DFT results

amorphous In-Ga-Zn-O (In:Ga:Zn = 2:1:1), O atom (bonded to 3 In and 1 Zn; 3.72 Å from the defect) at interstitial H (charge +1; as a hydroxyl; nearest metals Zn at 2.6 Å, In at 2.6 Å, In at 2.6 Å, Zn at 3.0 Å and Ga at 3.0 Å); LAK on r2SCAN geometries (remark: such values missed their lab check; a learned potential made the glass); ¹⁷O C_Q: 1.64 MHz
amorphous SiO$_2$ surface with an OH density of 4.1 nm⁻², reaction Ru(chd)(CO)3 → Ru(chd)(CO)2* + CO (Ru(chd)(CO)3 = tricarbonyl(1,3-cyclohexadiene)ruthenium) at a full inhibitor layer of trimethoxy(propyl)silane (bound by Si(nPr)(OMe)3 + H* → SiC5H13O2* + CH4O; 2.8 per nm²), 1.45 nm² periodic slab model; optB88-vdW//r2SCAN+rVV10 (remark: not checked against measurements; from a constrained structure, not a true saddle; one patch of a glass that a learned potential made; the slab has a lower form); E$_{TS}$ − E(separated reactants): 3.43 eV; activation barrier relative to the adsorbed state: 4.21 eV; E$_{TS}$(inhibited) − E$_{TS}$(uninhibited), each at its best site: 2.85 eV
isolated slab with 8 metal-atom layers built from bulk P42/nmc ZrO$_2$ in the (100) orientation, Miller indices referred to a 3.6 × 3.6 × 5.2 Å cell, 4 H$_2$O adsorbed per 37 Å² surface cell on each side; PBEsol on r2SCAN+rVV10 geometries (remark: the same calculation in r2SCAN+rVV10 missed its lab check; rough, as the bare film leaves this phase); mean H$_2$O uptake energy per molecule, relative to the adsorbate-free film (negative if downhill): -1.019 eV
gaseous MoMeCl2, name: dichloro(methyl)molybdenum; ωB97M-V//ωB97X-D3(BJ); multiplicity of the electronic ground state: 4
bare Ir(111) slab, C atom (bonded to 3 H and C; C-C 1.51 Å) of intact adsorbed acetylacetone (enol), surface coverage 0.98 nm⁻²; r2SCAN ΔSCF on r2SCAN+rVV10 geometries (remark: not checked against measurements); core-level C 1s binding-energy shift (relative to C bonded to 3 H and C in gaseous Hacac, 1.50 Å from its heavy neighbour, after adding the adsorbate-free surface's work function): -1.24 eV; initial-state part of the C 1s shift (relative to C bonded to 3 H and C in gaseous Hacac, 1.50 Å from its heavy neighbour, after adding the adsorbate-free surface's work function): 0.94 eV; final-state (screening) part of the C 1s shift (relative to C bonded to 3 H and C in gaseous Hacac, 1.50 Å from its heavy neighbour, after adding the adsorbate-free surface's work function): -2.18 eV
O vacancy with 2 added H atoms near the amorphous Al$_2$O$_3$/amorphous SiO$_2$ interface, distance from interface 1 into the amorphous Al$_2$O$_3$: 0.6 Å; hybrid DFT (HSE06) (remark: one site in one model; not checked against measurements); binding energy relative to 2 separated H interstitials 3.6 Å deep in amorphous SiO$_2$ (positive for binding), with the Fermi level at the a-Al$_2$O$_3$ CBM: 0.55 eV
periclase (magnesium monoxide), substitutional Pt on the Mg site (Pt$_{Mg}$), 1E20 defects/cc, defect charge +2, free-carrier scattering off; PBEsol (partly with r2SCAN force constants) + T-matrix and Boltzmann transport (remark: the same calculation in r2SCAN missed its lab check on dopants that give free carriers; the defect's scattering is probably a little low); lattice thermal conductivity suppression (1 − κ$_L$/κ$_L$,0) at room temperature: 34 %; defect contribution to the thermal resistivity at room temperature: 9.7 m K/kW
a vacancy of S beside a vacancy of S across the layer in free-standing monolayer 1T-PtS2; r2SCAN+rVV10 (remark: an unsure charge correction; such values missed their lab check); (2+/+) CTL above the VBM: -0.63 eV; (2+/+) CTL below the CBM: 2.69 eV; Fermi-level position of the +2/+1 charge-state transition, with the vacuum level as zero: -7.31 eV